Simulation summary

According to DD-RSH-CAM, Cu_Mo in α-molybdenum(IV) telluride (remark: this charge state isn't settled) has a distance from the Cu atom to its nearest neighbour, Te (charge +1) of 2.65 Å, a displacement of the Cu atom from the lattice site (charge +1) of 0.04 Å, a distance from the Cu atom to its nearest neighbour, Te (charge 0) of 2.63 Å, a displacement of the Cu atom from the lattice site (charge 0) of 0.03 Å, a distance from the Cu atom to its nearest neighbour, Te (charge -1) of 2.62 Å and a displacement of the Cu atom from the lattice site (charge -1) of 0.09 Å.